Calculated properties

ωB97M-V//ωB97X-D3(BJ) gives the gas-phase dissociative ionization e⁻ + AlCpCl → AlCl⁺ + Cp + 2 e⁻ (remark: not checked against measurements) a thermochemical threshold Eth(0 K) of 10.74 eV. r2SCAN-D4//ωB97X-D3(BJ) gives the gas-phase dissociative ionization e⁻ + Mo(NtBu)2Me → Mo(NtBu)2 + CH3⁺ + 2 e⁻ (remark: not checked against measurements; a ground state's spin is unsure) a thermochemical threshold Eth(0 K) of 12.96 eV. ωB97M-V//ωB97X-D3(BJ) predicts that the gas-phase ion-pair formation e⁻ + MoO2Cl2(OMe2) → MoO2Cl2⁻ + Me2O⁺ + e⁻ (remark: not checked against measurements) has a thermochemical threshold Eth(0 K) of 7.43 eV. ωB97M-V//ωB97X-D3(BJ) predicts that the gas-phase dissociative ionization e⁻ + GaCl2(OiPr) → GaCl(OiPr) + Cl⁺ + 2 e⁻ (remark: not checked against measurements) has a thermochemical threshold Eth(0 K) of 17.20 eV. r2SCAN-D4//ωB97X-D3(BJ) gives the gas-phase dissociative ionization e⁻ + CF3C≡CH → CF2CCH⁺ + F + 2 e⁻ (parent molecule: 3,3,3-trifluoropropyne) a thermochemical threshold Eth(0 K) of 12.98 eV. PBE0-D3(BJ)//ωB97X-D3(BJ) gives the gas-phase dissociative ionization e⁻ + AlMeBr → AlBr⁺ + CH3 + 2 e⁻ (remark: not checked against measurements) a thermochemical threshold Eth(0 K) of 10.52 eV. r2SCAN-D4//ωB97X-D3(BJ) predicts that gas-phase dissociative attachment (e + Ir(CO)(PH3) → CO + Ir(PH3)⁻) (remark: not checked against measurements; a ground state's spin is unsure) has a thermochemical threshold Eth(0 K) of 1.90 eV. B2GP-PLYP-D3(BJ)//ωB97X-D3(BJ) predicts that the gas-phase dissociative electron attachment e⁻ + YI2 → YI⁻ + I (remark: not checked against measurements; includes a large, rough spin-orbit shift; spin-contaminated) has a thermochemical threshold Eth(0 K) of 3.00 eV. B2GP-PLYP-D3(BJ)//ωB97X-D3(BJ) gives the gas-phase dissociative ionization e⁻ + Ga(EtCp)Me → Ga(EtCp) + CH3⁺ + 2 e⁻ (remark: not checked against measurements) a thermochemical threshold Eth(0 K) of 10.05 eV. B2GP-PLYP-D3(BJ)//ωB97X-D3(BJ) predicts that gas-phase dissociative attachment (e + MoCl(CO)3 → CO + MoCl(CO)2⁻) (remark: not checked against measurements) has a thermochemical threshold Eth(0 K) of -0.58 eV. CCSD(T)//ωB97X-D3(BJ) gives H⁻ formation from gaseous Si2H3 by electron-induced ion-pair dissociation, leaving SiH2Si⁺ (parent molecule: disilenyl radical) (remark: not checked against measurements) a thermochemical threshold Eth(0 K) of 9.86 eV. B2GP-PLYP-D3(BJ)//ωB97X-D3(BJ) gives the reaction (CF3)2CO(g) + e⁻ → CF3C(O)CF2(g) + F⁻(g) (parent molecule: hexafluoroacetone) (remark: not checked against measurements) a thermochemical threshold Eth(0 K) of 1.36 eV. B2GP-PLYP-D3(BJ)//ωB97X-D3(BJ) gives the gas-phase dissociative ionization e⁻ + AlCpH → AlCp⁺ + H + 2 e⁻ (remark: not checked against measurements) a thermochemical threshold Eth(0 K) of 8.67 eV. ωB97M-V//ωB97X-D3(BJ) predicts that the gas-phase dissociative electron attachment e⁻ + HfCl(OMe)3 → HfCl(OMe)2 + OCH3⁻ (remark: not checked against measurements) has a thermochemical threshold Eth(0 K) of 3.68 eV. B2GP-PLYP-D3(BJ)//ωB97X-D3(BJ) gives the gas-phase dissociative electron attachment e⁻ + Ru(PhEt)(cod) → Ru(PhEt)⁻ + cod (PhEt: ethylbenzene, cod: 1,5-cyclooctadiene) (remark: not checked against measurements) a thermochemical threshold Eth(0 K) of 3.76 eV. PBE0-D3(BJ)//ωB97X-D3(BJ) gives the gas-phase dissociative ionization e⁻ + Ni(MeCp)F → NiF⁺ + MeCp + 2 e⁻ (remark: not checked against measurements) a thermochemical threshold Eth(0 K) of 12.74 eV. r2SCAN-D4//ωB97X-D3(BJ) predicts that F⁻ formation from gaseous CF2ClCF2Cl by electron-induced ion-pair dissociation, leaving CF2ClCFCl⁺ (parent molecule: 1,2-dichlorotetrafluoroethane) (remark: not checked against measurements) has a thermochemical threshold Eth(0 K) of 10.17 eV. ωB97M-V//ωB97X-D3(BJ) predicts that gas-phase negative ion formation via e⁻ + Al(SiH3)Cl2 → Al(SiH3)Cl⁻ + Cl (remark: not checked against measurements) has a thermochemical threshold Eth(0 K) of 3.08 eV. r2SCAN-D4//ωB97X-D3(BJ) gives the gas-phase electron-impact dissociative ionization e + PbOCl → PbCl⁺ + O + 2e (remark: not checked against measurements) a thermochemical threshold Eth(0 K) of 10.32 eV. PBE0-D3(BJ)//ωB97X-D3(BJ) gives the gas-phase dissociative electron attachment e⁻ + ZrCp2Me2 → ZrCp2Me⁻ + CH3 (remark: not checked against measurements; a ground state's spin is unsure) a thermochemical threshold Eth(0 K) of 2.37 eV. PBE0-D3(BJ)//ωB97X-D3(BJ) gives the gas-phase DEA pathway from Hf(SiCl3)Cl3 to the fragment anion SiCl3⁻ and its neutral counterpart HfCl3 (remark: not checked against measurements) a thermochemical threshold Eth(0 K) of -0.07 eV. PBE0-D3(BJ)//ωB97X-D3(BJ) gives the gas-phase ion-pair formation e⁻ + Hguan → CH3CHNC(N(CH3)2)NHCH(CH3)2⁺ + CH3⁻ + e⁻ (parent molecule: N,N'-diisopropyl-N'',N''-dimethylguanidine) (remark: not checked against measurements) a thermochemical threshold Eth(0 K) of 7.82 eV. ωB97M-V//ωB97X-D3(BJ) predicts that the gas-phase dissociative electron attachment e⁻ + CoMe(CO) → Co(CO)⁻ + CH3 (remark: not checked against measurements; spin-contaminated) has a thermochemical threshold Eth(0 K) of 2.19 eV. r2SCAN-D4//ωB97X-D3(BJ) predicts that the gas-phase ion-pair formation e⁻ + WO2(NEtMe)2 → WO(NEtMe)2⁺ + O⁻ + e⁻ (remark: not checked against measurements) has a thermochemical threshold Eth(0 K) of 11.96 eV.